Calculated properties

At the LDA on r²SCAN+rVV10 geometries level, an orthorhombic (Pca2_1) Hf0.5Zr0.5O2(001) ferroelectric capacitor with Rh(111) electrodes at zero bias (8-cation-layer film, cation-ordered, fcc Rh electrodes strained to the film's lattice, monodomain, sharp interfaces, polarization referenced to the cubic fluorite phase) (remark: the same calculation in HSE06 missed its lab check; the electrode is strained by up to 5.4%) shows a p-type Schottky barrier with polarisation pointing towards the interface of 1.57 eV.